[DFT (r2SCAN)] Hf2Ir2Al (space group Immm, no. 71): field gradient Vzz (Hf) = -9.97 ×10²¹ V/m², field gradient's asymmetry (Hf) = 0.55, quadrupole coupling size (Hf) = 812 MHz, highest NQR line (Hf) = 168 MHz, field gradient Vzz (Ir) = 21.8 ×10²¹ V/m², field gradient's asymmetry (Ir) = 0.96
[HSE06 with spin–orbit coupling] double perovskite La2MgGeO6, conduction-band electrons: highest power factor over relaxation time (300 K) = 9.8 ×10¹⁰ W/(m K² s), highest power factor over relaxation time (600 K) = 25 ×10¹⁰ W/(m K² s), highest power factor over relaxation time (900 K) = 44 ×10¹⁰ W/(m K² s)
[DFT (r2SCAN)] amorphous Sc0.6Al0.4O0.91N0.39 on 4H-SiC (remark: a learned potential made the glass): insulator density = 3.369 g/cm³, insulator's optical permittivity = 4.301
[DFT (r2SCAN)] HfIrGe (space group Pnma, no. 62): quadrupole coupling size (Ir) = 174 MHz, highest NQR line (Ir) = 93.1 MHz, field gradient's asymmetry (Ge) = 0.80
[DFT (r2SCAN)] K2Tl2IrO6 (space group C2/m, no. 12): spin wave stiffness = 313 meV Å², exchange stiffness = 0.70 pJ/m
[DFT (r2SCAN)] KNa2YSi6O15 (space group Imma), at 600 K: heat capacity weighted anharmonic linewidth percent of frequency = 4.8
[r²SCAN+rVV10] CsAuTe3 (space group C2/c): quadrupole coupling size (Au) = 562 MHz, highest NQR line (Au) = 281 MHz
[r²SCAN with spin–orbit coupling] ZrCoGe (space group P4/nmm): orbital moments (spins along a, Zr) = -0.009 μB